{"compound": "orthorhombic Cd2SnO4", "space_group": "Pbam", "method": "DD-r2SCANH", "theoretical widest gap near the Fermi level [eV]": 2.805, "theoretical gap between filled and empty levels [eV]": 2.805}
{"compound": "Mn4CoTe6", "space_group": "R-3", "method": "PET-OMat-S (machine-learned potential)", "shear modulus (Hill average) [GPa]": 22.71, "Young's modulus (Hill average) [GPa]": 55.68, "elastic constant C11 [GPa]": 61.26, "elastic constant C12 [GPa]": 15.64, "elastic constant C13 [GPa]": 24.72, "elastic constant C33 [GPa]": 52.40}